Calculated properties

Crystal & Space group & System & Method & Magnetization M [Bohr magnetons per atom] \\
\hline
ordered CrSe$_{0.5}$Te$_{0.5}$ & P4mm, tetragonal & +2.4% [100] uniaxial strain, lateral dimensions fixed & DFT (PBEsol) & 0.2 \\